{"formula": "NH2 adsorbed on Ru(0001) precovered with 1.3 PhEt per nm²", "case": "1.59 nm² cell, PhEt: ethylbenzene", "xc": "optB88-vdW//rev-vdW-DF2", "remark": "the same calculation in rev-vdW-DF2 missed its lab check on clean surfaces; the clean surface's cell may differ in width", "change in adsorption energy from the clean surface (positive if weaker) [eV]": 0.16}
{"formula": "bare amorphous Al2O3", "case": "reaction SiMe3(NMe2) → SiMe3* + NMe2* (dissociative adsorption), 1.11 nm² cell", "xc": "rev-vdW-DF2//r²SCAN+rVV10", "remark": "not checked against measurements; one patch of a glass that a learned potential made", "adsorption energy before reaction (negative if bound) [eV]": -1.82, "reaction energy (from the separated reactants to the product) [eV]": -2.05, "reaction energy (from the separated reactants to the product, at the best site found) [eV]": -2.61}